Calculated properties

formula & space group & system & theory & remark & result \\
\hline
lithium ruthenate & C2/c & C2 order with 56% unlike pairs & r2SCAN meta-GGA & - & magnetization M 0.3 μB/atom \\
Sr$_{2}$Pt$_{3}$LiBi$_{4}$ intermetallic & P$\bar{4}$m2 & - & PET-OMAD-S (machine-learned potential) & without LO-TO splitting & maximum zone-center phonon frequency (no LO-TO splitting) 389 cm⁻¹ \\
Ge1 Mg1 O4 Zn1 & Cm & on the lattice of MgZnHfO4 & HSE06 hybrid DFT & doubtful: a control may not isolate what it is meant to, or may not be quite as described & calculated min. direct gap 2.925 eV; median photon energy hν for optical transitions 10.16 eV \\
4Hc-TaSe2 & P63mc & +1% biaxial strain in the (0001) plane & DFT-LDA & - & DOS within ~0.4 eV of E$_{F}$ 0.692 states/eV per atom \\